With HSE06 hybrid DFT, we obtain for KNaC2N2 (C2/c) (remark: doubtful: it includes the strain energy of another functional's geometry) an energy of mixing from NaCN and KCN in the Pmmn structure of -5.071 meV/atom.